Simulation summary

As measured, Cu (Fm-3m) has a mean surface energy of 1.65 J/m² (solid-vapor). When a (311) slab of Cu (slab thickness = 4.3 Å) is calculated with PBE (remark: doubtful: it includes the strain energy of another functional's geometry), the surface energy is 2.02 J m⁻².

When the (110) surface of BeAlB [F-43m] (8.7 Å film) is calculated with r2SCAN (remark: doubtful: it includes the strain energy of another functional's geometry), the surface energy is 1.92 J m⁻².

We ran PBEsol on a (010) slab of CuLi2O2 [No. 71] (slab thickness = 7.4 Å) and found that its surface energy is 0.68 J m⁻².

When a (10-10) slab of Fe2Ni [No. 164] (slab thickness = 7.0 Å) is calculated with PET-OMat-S (machine-learned potential), the surface energy is 2.11 J m⁻².

When a (100) slab of Cu2Pt [No. 139] (slab thickness = 4.1 Å) is calculated with PBEsol, the surface energy is 2.16 J m⁻².

When the (11-20) surface of InAl2As3 [P3m1] (4.1 Å film) is calculated with PBEsol, the surface energy is 0.57 J m⁻².

When a (100) slab of MoTi [No. 65] (slab thickness = 4.8 Å) is calculated with PET-OMat-S (machine-learned potential), the surface energy is 2.26 J m⁻².

When a (001) slab of C49-Si2Ti (slab thickness = 3.6 Å) is calculated with PET-OMAD-S (machine-learned potential), the surface energy is 1.88 J m⁻².

When a (110) slab of NaCl-type BaO (slab thickness = 6.0 Å) is calculated with PBEsol (remark: doubtful: it includes the strain energy of another functional's geometry), the surface energy is 1.04 J m⁻².

Experimentally, CdO (Fm-3m) has a mean surface energy of 0.5 J/m² (rough surface enthalpy from heat of dissolution of powder, heat of solution calorimetry). We ran MACE-MPA-0 (machine-learned potential) on the (110) surface of CdO [F-43m] (14.6 Å film) and found that its surface energy is 0.71 J m⁻².

When a (11-20) slab of CdGeN2 [No. 156] (slab thickness = 4.9 Å) is calculated with PET-OMAD-S (machine-learned potential), the surface energy is 0.89 J m⁻².

When a (110) slab of Al3CoTi2 [No. 99] (slab thickness = 4.1 Å) is calculated with r2SCAN (remark: doubtful: it includes the strain energy of another functional's geometry), the surface energy is 1.72 J m⁻².